Calculated properties

[r2SCAN+rVV10 with HSE06 band edges] cubic PbS(110)/trigonal SiO2(10-11) heterointerface, lattice match 2: valence-band edge of PbS above that of SiO2 = 3.43 eV, conduction-band edge of PbS above that of SiO2 = -3.99 eV
[r2SCAN+rVV10 with HSE06 band edges] tetragonal AlGaAs2(001) [zincblende (100)]/cubic NiO(100) heterointerface: valence-band edge of AlGaAs2 above that of NiO = 1.57 eV, conduction-band edge of AlGaAs2 above that of NiO = -1.31 eV
[r2SCAN+rVV10 with HSE06 band edges] Pm-3m KMgH3(110) on F-43m InP(110): valence-band edge of KMgH3 above that of InP = -1.49 eV, conduction-band edge of KMgH3 above that of InP = 0.746 eV
[r2SCAN+rVV10 with HSE06 band edges] I41/a BaWO4(001) on Fm-3m CdF2(110): valence-band edge of BaWO4 above that of CdF2 = 1.90 eV, conduction-band edge of BaWO4 above that of CdF2 = 2.89 eV
[r2SCAN+rVV10 with HSE06 band edges] orthorhombic InVO4(001)/cubic CsF(110) heterointerface: valence-band edge of InVO4 above that of CsF = 0.727 eV, conduction-band edge of InVO4 above that of CsF = -1.97 eV
[r2SCAN+rVV10 with HSE06 band edges] cubic LiI(100)/InSe(0001) [P-6m2] heterointerface: valence-band edge of LiI above that of InSe = -0.553 eV, conduction-band edge of LiI above that of InSe = 3.31 eV
[r2SCAN+rVV10 with HSE06 band edges] tetragonal AlGaAs2(100) [zincblende (110)]/monoclinic Cu2SnS3(010) heterointerface: valence-band edge of AlGaAs2 above that of Cu2SnS3 = -0.0724 eV, conduction-band edge of AlGaAs2 above that of Cu2SnS3 = 1.08 eV
[r2SCAN+rVV10 with HSE06 band edges] cubic CsPbBr3(100)/cubic MgO(100) heterointerface: valence-band edge of CsPbBr3 above that of MgO = 1.18 eV, conduction-band edge of CsPbBr3 above that of MgO = -4.49 eV
[r2SCAN+rVV10 with HSE06 band edges] cubic SrO(100)/hexagonal CuI(11-20) heterointerface: valence-band edge of SrO above that of CuI = -1.45 eV, conduction-band edge of SrO above that of CuI = 0.727 eV
[r2SCAN+rVV10 with HSE06 band edges] R-3m RbNdS2(0001) on Pnma MgB4(100), fit 2 (remark: 4f levels left out): valence-band edge of RbNdS2 above that of MgB4 = -2.74 eV, conduction-band edge of RbNdS2 above that of MgB4 = -0.336 eV
[r2SCAN+rVV10 with HSE06 band edges] tetragonal CuAlSe2(103)/rhombohedral Sr3V2O8(01-15) heterointerface: valence-band edge of CuAlSe2 above that of Sr3V2O8 = 3.65 eV, conduction-band edge of CuAlSe2 above that of Sr3V2O8 = 0.730 eV
[r2SCAN+rVV10 with HSE06 band edges] monoclinic Ba2TiO4(010)/hexagonal ZnO(10-10) heterointerface: valence-band edge of Ba2TiO4 above that of ZnO = 0.239 eV, conduction-band edge of Ba2TiO4 above that of ZnO = 3.48 eV
[r2SCAN+rVV10 with HSE06 band edges] trigonal CaCd2As2(0001)/cubic AgI(111)B heterointerface: valence-band edge of CaCd2As2 above that of AgI = 1.56 eV, conduction-band edge of CaCd2As2 above that of AgI = 0.185 eV
[r2SCAN+rVV10 with HSE06 band edges] Cmcm Ta3N5(001) on I41/a BaMoO4(101): valence-band edge of Ta3N5 above that of BaMoO4 = 3.71 eV, conduction-band edge of Ta3N5 above that of BaMoO4 = 0.424 eV
[r2SCAN+rVV10 with HSE06 band edges] monoclinic SrBi2O4(100)/cubic Na2O(110) heterointerface: valence-band edge of SrBi2O4 above that of Na2O = -0.252 eV, conduction-band edge of SrBi2O4 above that of Na2O = -0.310 eV
[r2SCAN+rVV10 with HSE06 band edges] P212121 KAs(001) on P42/mnm MgF2(100): valence-band edge of KAs above that of MgF2 = 8.08 eV, conduction-band edge of KAs above that of MgF2 = -0.205 eV
[r2SCAN+rVV10 with HSE06 band edges] tetragonal AlGaAs2(112) [zincblende (110)]/tetragonal HfSiO4(101) heterointerface: valence-band edge of AlGaAs2 above that of HfSiO4 = 3.64 eV, conduction-band edge of AlGaAs2 above that of HfSiO4 = -1.90 eV
[r2SCAN+rVV10 with HSE06 band edges] hexagonal CaP(10-10)/orthorhombic BaTiO3(010) heterointerface: valence-band edge of CaP above that of BaTiO3 = 2.43 eV, conduction-band edge of CaP above that of BaTiO3 = -0.0627 eV
[r2SCAN+rVV10 with HSE06 band edges] rhombohedral CuCrO2(1-102)/tetragonal Ba3TiS5(001) heterointerface: valence-band edge of CuCrO2 above that of Ba3TiS5 = -0.669 eV, conduction-band edge of CuCrO2 above that of Ba3TiS5 = 0.387 eV
[r2SCAN+rVV10 with HSE06 band edges] trigonal MgBr2(0001)/hexagonal InGaO3(10-10) heterointerface, lattice match 3: valence-band edge of MgBr2 above that of InGaO3 = -0.837 eV, conduction-band edge of MgBr2 above that of InGaO3 = 1.33 eV
[r2SCAN+rVV10 with HSE06 band edges] trigonal SnSe2(0001)/cubic BaO(100) heterointerface: valence-band edge of SnSe2 above that of BaO = -0.390 eV, conduction-band edge of SnSe2 above that of BaO = -2.35 eV
[r2SCAN+rVV10 with HSE06 band edges] tetragonal Ba4As2O(001)/orthorhombic LiC(011) heterointerface: valence-band edge of Ba4As2O above that of LiC = 2.92 eV, conduction-band edge of Ba4As2O above that of LiC = -0.587 eV
[r2SCAN+rVV10 with HSE06 band edges] cubic Ge(110)/cubic SrTiO3(100) heterointerface, lattice match 3: valence-band edge of Ge above that of SrTiO3 = 2.83 eV, conduction-band edge of Ge above that of SrTiO3 = 0.167 eV
[r2SCAN+rVV10 with HSE06 band edges] orthorhombic BaI2(001)/tetragonal CuGaSe2(101) heterointerface: valence-band edge of BaI2 above that of CuGaSe2 = -1.14 eV, conduction-band edge of BaI2 above that of CuGaSe2 = 1.39 eV